Computed values

According to RPBE, migration of P atoms along the symmetric Σ7 [-111] tilt grain boundary on the (321) plane in fcc Rh (remark: the same calculation in r2SCAN missed its lab check) has a migration barrier of the pair of substitutional P and a vacancy on Rh sites (along [-111]) of 0.92 eV, a migration barrier of the pair of substitutional P and a vacancy on Rh sites (along [1-45]) of 1.41 eV, a migration barrier of the P interstitial or interstitialcy (along [-111]) of 1.61 eV and a migration barrier of the P interstitial or interstitialcy (along [1-45]) of 1.84 eV.